Simulation summary

With r2SCAN, we obtain for WCrP2 (Pmc21) an elastic stiffness constant C$_{44}$ of 169 GPa, an elastic stiffness constant C$_{55}$ of 164 GPa and an elastic stiffness constant C$_{66}$ of 105 GPa.